DFT results

Formula, Space group, System, Functional, Remark, "Equilibrium activation energy Q for diffusion via Sc vacancies in the Sc-rich limit, measured from its lowest-energy site [eV]", "Equilibrium Ea for Al-vacancy-assisted diffusion from the ground-state site, Sc-rich [eV]", "Equilibrium Ea for Sc-vacancy-assisted diffusion from the ground-state site, Al-rich [eV]", "Equilibrium activation energy Q for diffusion via Al vacancies in the Al-rich limit, measured from its lowest-energy site [eV]"
ScAl, Pm-3m, "Ge impurity, rich limits set by the pure elements or spontaneous vacancies, ignoring other compounds", optB86b-vdW on r2SCAN geometries, the same calculation in r2SCAN missed its lab check; this route is in doubt, 4.34, 2.74, 1.48, 3.69